- Pb3ZrSn2O9 [Pmm2, orthorhombic]: r2SCAN conduction-band effective mass 0.41 m_e
- ordered W0.5Mo0.5S2 [Cm, monoclinic], -1.2% isotropic strain within the (100) plane: r2SCAN+D3(BJ) (remark: doubtful) conduction-band effective mass 0.58 m_e
- LuInGa2O6 [R3, rhombohedral]: PBEsol conduction-band effective mass 0.26 m_e
- TaSbO5 [Pm, monoclinic]: LDA conduction-band effective mass 0.49 m_e
- SnSi4C5 [R3m], +2.25% shear strain between [1-100] and [0001]: PBE conduction-band effective mass 0.39 m_e
- Sn3SO6 [Cmcm]: r2SCAN+rVV10 conduction-band effective mass 1.39 m_e
- NaAgO [P-42m, tetragonal]: PBE conduction-band effective mass 0.42 m_e
- K2TaNbO6 [P4/mmm]: PBEsol (remark: doubtful) conduction-band effective mass 0.39 m_e
- Ce2ZrO6 [Immm, orthorhombic], +0.5% isotropic strain within the (100) plane: PBE (remark: doubtful) conduction-band effective mass 5.19 m_e
- GeSn2N4 [Pm, monoclinic], pressurized to 4 GPa: PBEsol conduction-band effective mass 0.15 m_e
- ordered Mg0.5Cd0.5Sn0.5Ge0.5O3 [R3, rhombohedral], +3% isotropic strain within the (0001) plane: r2SCAN conduction-band effective mass 0.24 m_e
- MgAl2SiO6 [P-3m1], -3% biaxial strain in the (0001) plane: r2SCAN conduction-band effective mass 0.49 m_e